[optB88-vdW] BiSbS3, sheet, -0.8% biaxial strain in its plane: mean in-plane stress, positive in tension = -0.765 N/m
[optB88-vdW] hafnium silicon telluride (HfSiTe), atomically thin sheet, ε_biax = +2% in plane: mean in-plane stress, positive in tension = 3.715 N/m
[r2SCAN] SnSeTe, atomically thin sheet, ε_biax = +2.4% in plane: mean in-plane stress, positive in tension = 1.582 N/m
[PBE] Pt3Te2, atomically thin sheet, ε_biax = -2% in plane: mean in-plane stress, positive in tension = -4.268 N/m
[PBEsol] platinum ditelluride (PtTe2), atomically thin sheet, ε_biax = +2% in plane: mean in-plane stress, positive in tension = 1.663 N/m
[PBE] GeSSe, atomically thin sheet, ε_biax = -3% in plane: mean in-plane stress, positive in tension = -2.716 N/m
[PBEsol] arsenic (As), atomically thin sheet, ε_biax = -1% in plane: mean in-plane stress, positive in tension = -0.893 N/m